First-principles data

TaNb5Ir2 (space group I4/mmm) was studied in DFT (LDA), where its density of electronic states g(E) within roughly 0.2 eV on either side of the Fermi level equals 0.838 states/eV per atom.
Within rSCAN, AgCu2Al4 intermetallic (space group I4/mmm) (in the unit cell of RhCu2Al4) is found to have a density of electronic states g(E) within roughly 0.2 eV on either side of the Fermi level of 0.249 states/eV per atom.
Within DFT-r2SCAN, Ti2CdN (titanium cadmium nitride) (space group Cmcm) is found to have a density of electronic states g(E) within roughly 0.2 eV on either side of the Fermi level of 0.639 states/eV per atom.
Au5Ni intermetallic (space group P4/mmm) was studied in DFT-PBEsol, where its density of electronic states g(E) within roughly 0.2 eV on either side of the Fermi level equals 0.457 states/eV per atom, its isotropic shear modulus μ (Hill approximation) equals 30.70 GPa, its E_VRH equals 87.16 GPa, its elastic stiffness constant C11 equals 213.3 GPa, its elastic stiffness constant C12 equals 156.0 GPa and its elastic stiffness constant C13 equals 172.7 GPa.
BaCd2AgGe (barium cadmium silver germanide) (space group I4mm) was studied in DFT-HSE06, where its density of electronic states g(E) within roughly 0.2 eV on either side of the Fermi level equals 0.319 states/eV per atom.
1T-palladium diselenide (pressure: 4 GPa) was studied in DFT (LDA), where its density of electronic states g(E) within roughly 0.2 eV on either side of the Fermi level equals 0.405 states/eV per atom and its average Fermi velocity equals 6.144 10⁵ m/s.
Within DFT (LDA), Sc3IrRh2Ga3 intermetallic (space group P-62m) (remark: doubtful) is found to have a density of electronic states g(E) within roughly 0.2 eV on either side of the Fermi level of 0.652 states/eV per atom.
Within DFT (LDA), ScPtNiCu intermetallic (space group Pmmm) is found to have a density of electronic states g(E) within roughly 0.2 eV on either side of the Fermi level of 0.230 states/eV per atom and an average Fermi velocity of 3.693 10⁵ m/s.